Calculations on antipolar orthorhombic Pbca Hf0.5Zr0.5O2 with cation fractions of 12.5% scandium and 12.5% tantalum (fully relaxed, single Hf12Zr12Sc4Ta4O64 SQS) with HSE06 on r²SCAN+rVV10 geometries (remark: not checked against measurements) yield a theoretical electronic band gap (counting any defect levels) of 5.17 eV.